Calculated properties

## IrBO<sub>3</sub> (R-3c)
HSE06 results
net magnetization: 0.0 μB/atom

## Be2SiS4 (Pmn21)
HSE06 results
calculated VBM–CBM gap: 4.1 eV

## Ba<sub>7</sub>PbBe<sub>4</sub>Ti<sub>7</sub>O<sub>26</sub> (Cm)
LDA results
net magnetization: 0.0 μB/atom

## Co<sub>2</sub>NiBe<sub>6</sub> (P-62m)
r2SCAN results
net magnetization: 0.0 μB/atom

## KSrTiTaO<sub>6</sub> (P4mm)
HSE06 results
calculated VBM–CBM gap: 3.0 eV

## Li<sub>3</sub>Zr<sub>2</sub>TiRh<sub>3</sub>Sn<sub>2</sub>Ge (Imm2)
DD-r2SCANH with spin-orbit coupling results
smallest vertical gap relative to the band gap E<sub>g</sub>, both from DD-r2SCANH: 0.03 eV

## LiC6 (P6/mmm)
r2SCAN+rVV10 results
B<sub>0</sub>: 166 GPa

## IrSiSe (P2<sub>1</sub>/c)
DD-r2SCANH with spin-orbit coupling results
calculated VBM–CBM gap: 1.5 eV